First-principles data

Compound & Symmetry & Functional & Interlayer distance in the bulk crystal [Å] & Shortest interlayer contact [Å] \\
\hline
Ta₂RhSe₆ & C2/m, No. 12 & r²SCAN+rVV10 & 6.28 & 3.52 \\
YSbOSe₂ & P4/nmm, No. 129 & r²SCAN+rVV10 & 14.32 & 3.54 \\
CuNi₂Te₃ & P2₁/m, No. 11 & r²SCAN+rVV10 & 6.73 & 3.84 \\
C₁₃H₁₀Ag₃As₂NO₅ & P1̄, No. 2 & r²SCAN+rVV10 & 12.65 & 2.26 \\
Nb3SeICl6 & P3m1 & r²SCAN+rVV10 & 6.34 & 3.50 \\
InGa₂UCl₈ & P2/m, No. 10 & r²SCAN+rVV10 & 4.82 & 3.25 \\
DySI & Pmmn & r²SCAN+rVV10 & 9.15 & 4.22 \\
Al₂Si₄O₁₁ & P1̄, No. 2 & r²SCAN+rVV10 & 9.20 & 2.93 \\
SmTe₃ & Cmcm, No. 63 & r²SCAN+rVV10 & 13.01 & 4.32 \\
CrTa₂Te₆ & C2/m, No. 12 & r²SCAN+rVV10 & 6.68 & 3.78 \\
Ba₂PtGe & R3m, No. 160 & r²SCAN+rVV10 & 8.83 & 5.31 \\
SiS₂ & P2₁/c, No. 14 & r²SCAN+rVV10 & 5.75 & 3.46 \\
C₁₄H₁₁O₄Rb & C2/c, No. 15 & r²SCAN+rVV10 & 14.22 & 2.26 \\
Ca₃Ir & Cmcm, No. 63 & r²SCAN+rVV10 & 6.07 & 3.87 \\
C10H14Cd2Cl4CuN4O8 & P-1 & r²SCAN+rVV10 & 5.44 & 1.80 \\
AuPS2 & Cm & r²SCAN+rVV10 & 5.62 & 3.28 \\